When a parallel bilayer of WSi2N4 with its upper layer shifted 5/12 of the cell's long diagonal from AbBcBbA AbBcBbA stacking (under a vertical pressure of 4 GPa, sites lettered from the bottom, anions in capitals, AbBcBbA BcCaCcB is at 1/3) is calculated with r2SCAN+rVV10 (remark: not checked against measurements), the energy (enthalpy) relative to AbBcBbA BcCaCcB stacking is 14.16 meV per unit cell, the interlayer separation measured between the facing planes of atoms is 2.776 angstrom and the change in electrostatic potential from the bottom vacuum to the top vacuum is 168.5 mV.
When the band of the Ga-F stretch of F bonded to Ga and W (mixed with the Zn-O stretch of OH bonded to two Zn; one mode per cell) at the reacting site after the step O-H* + WF6 → O-WF5* + HF on a-InGaZnO4 with 6.9 surface OH sites per nm² (computational cell 1.2 nm² in area) is calculated with rev-vdW-DF2 (remark: such values missed their lab check in r2SCAN+rVV10; one small patch, and a learned potential made the glass; the product may have lower forms; less sure, as it couples to atoms that were held), the harmonic frequency is 449 cm⁻¹.
We ran HSE06 on the point defect Cr_Ga in gallium arsenide (GaAs) (charge 0, spin 3/2, about C3v symmetry, nucleus: Cr with 4 As at 2.46 to 2.47 Å, part of the defect and with the most spin) and found that its spin-up minus spin-down electron count in the atom's Voronoi cell is 3.570 electrons, its PAW-sphere s spin population of the atom is 0.044 electrons, its net p-electron spin within the atom's projector augmented-wave sphere is 0.022 electrons and its d-orbital spin population in the atom's PAW sphere is 3.290 electrons.
When the removal of one surface atom as Si(g) on 4H-SiC(11-20), clean before adsorbing 0.9 O nm⁻² (periodic surface cell, 1.07 nm² in area) is calculated with RPBE//r2SCAN+rVV10 (remark: not checked against measurements; a rebuilt layer, which a real surface needn't reach; an upper bound; this coverage is unstable against its neighbours, or a lower structure was missed), the lowest removal energy found among the sites, with any ligands supplied by the surface is 6.61 eV.
When an O atom (bonded to 1 Ga and 3 Zn; 3.20 Å from the defect) at an O vacancy (charge +2; the missing O was bonded to 1 In, 1 Ga and 2 Zn; nearest metals Zn at 2.1 Å, Zn at 2.3 Å, Ga at 2.3 Å, In at 2.6 Å and Ga at 2.9 Å) in amorphous In-Ga-Zn-O (In:Ga:Zn = 1:1:4) is calculated with r2SCAN (remark: such values missed their lab check; a learned potential made the glass), the ¹⁷O quadrupolar coupling constant C_Q is -2.75 MHz and the EFG asymmetry parameter η is 0.50.
When an In atom (neighbours O at 2.09, 2.23, 2.24, 2.34 and 2.58 Å; H at 1.83 Å; nearest metal In at 3.19 Å; 1.83 Å from the defect) at an O vacancy with one H 3.3 Å away (charge -1; as H on metal; the missing O was bonded to 3 In; the metals nearest to the vacant site are In at 1.4 Å, In at 1.9 Å, In at 2.3 Å, In at 3.1 Å and In at 3.8 Å) in amorphous In2O3 is calculated with r2SCAN (remark: not checked against measurements; a learned potential made the glass; metals trap two of the electrons, and in HSE06 such forms are almost never as stable as charge +1; without the cell's charged background, about 0.2 eV higher per unit of positive charge; with the core hole its sign may differ), the initial-state contribution to the In 1s binding energy shift from the average over In atoms in the defect-free film is 0.43 eV and the change in the atom's initial-state In 1s binding energy on introducing the defect is 0.22 eV.
We ran PBEsol on HSE06 geometries on S_N-Si_Al in aluminum nitride (AlN) (charge +1, spin 1/2, about Cs symmetry, nucleus: S with 3 Al at 2.23 to 2.27 Å and 1 Si at 2.30 Å, part of the defect, 2.3 Å from the atom with the most spin) (remark: the isotropic part lacks core polarization) and found that its isotropic component of the sulfur-33 hyperfine interaction is 1.14 MHz and its b(³³S) [A∥ = a + 2b] is 0.39 MHz.
We ran TASK on V_O near the a-HfO2/a-Al2O3 interface (site with 2 Al and 1 Hf neighbors in amorphous Al2O3, 0.9 Å away from interface 1) (remark: one site in one model; a lower structure may be missing; the same calculation in HSE06 missed its lab check) and found that its spacing of the (q/q−1) and (q+1/q) charge transition levels, U_eff = ε(q/q−1) − ε(q+1/q), at q = +1 is -0.60 eV.